First-principles data

1. LiEu(SO₄)₂ in P-4n2: r²SCAN shifted to the HSE06 gap refractive index at long wavelengths 1.63, electronic permittivity 2.66, refractive index at 589 nm 1.70, birefringence at long wavelengths 0.082, birefringence at 589 nm 0.118, Abbe number 7.5
2. C15H15NO2 in P-1: r²SCAN+rVV10 shifted to the HSE06 gap refractive index at long wavelengths 1.97, electronic permittivity 3.88, refractive index at 589 nm 2.22, birefringence at long wavelengths 0.750, birefringence at 589 nm 1.143, onset of direct absorption at 1 per μm 2.43 eV
3. BaNpNbO6 in P-31c: r²SCAN shifted to the HSE06 gap refractive index at long wavelengths 1.99, electronic permittivity 3.94, refractive index at 589 nm 2.05, birefringence at long wavelengths 0.210, birefringence at 589 nm 0.258, Abbe number 16
4. Rb₃Ag₂UCl₉ in C2/m: r²SCAN+U shifted to the HSE06 gap refractive index at long wavelengths 1.77, electronic permittivity 3.14, refractive index at 589 nm 1.92, birefringence at long wavelengths 0.043, birefringence at 589 nm 0.136, onset of direct absorption at 1 per μm 2.19 eV
5. MgNbOsAl in F-43m: r²SCAN shifted to the HSE06 gap refractive index at long wavelengths 4.82, electronic permittivity 23.2, refractive index at 589 nm 6.35, onset of direct absorption at 1 per μm 1.62 eV, computed onset above band gap 0.84 eV, onset of direct absorption at 10 per μm 1.66 eV
6. Rb₃LuCl₆ in R-3: r²SCAN+rVV10 shifted to the HSE06 gap refractive index at long wavelengths 1.61, electronic permittivity 2.58, refractive index at 589 nm 1.63, birefringence at long wavelengths 0.006, birefringence at 589 nm 0.007, Abbe number 46
7. CaSn(PO₄)₂ in C2/c: r²SCAN shifted to the HSE06 gap refractive index at long wavelengths 1.66, electronic permittivity 2.76, refractive index at 589 nm 1.68, birefringence at long wavelengths 0.041, birefringence at 589 nm 0.043, Abbe number 66
8. TlNdBr₄ in C2/c: r²SCAN+rVV10 shifted to the HSE06 gap refractive index at long wavelengths 1.91, electronic permittivity 3.66, refractive index at 589 nm 1.97, birefringence at long wavelengths 0.079, birefringence at 589 nm 0.092, Abbe number 22